r2SCAN run on Ca₂ZrPd₉ (space group P4/mmm) finished: electrons per atom (filled shells, Zr 4d) = 2.7, band centre from the Fermi level (filled shells, Zr 4d) = -3.14 eV, electrons per atom (filled shells, Pd 4d) = 9.4, band centre from the Fermi level (filled shells, Pd 4d) = -2.49 eV
r2SCAN run on TiRuZn (space group I4mm) finished: elastic constant (C11) = 279 GPa, elastic constant (C12) = 148 GPa, elastic constant (C13) = 123 GPa, elastic constant (C33) = 237 GPa, elastic constant (C44) = 101 GPa, elastic constant (C66) = 139 GPa
r2SCAN+rVV10 run on Ge₂SbS₃ (space group P2₁/m) finished: mean Bader basin volume (Ge) = 16.8 Å³, mean Bader basin volume (Sb) = 25.2 Å³, mean Bader basin volume (S) = 27.2 Å³
r2SCAN run on Ca₂Y₂Rh₃ (space group R3̄m) finished: colour CIELAB (L*) = 77, colour CIELAB (a*) = 2, colour CIELAB (b*) = 12, colour CIELAB (C*) = 12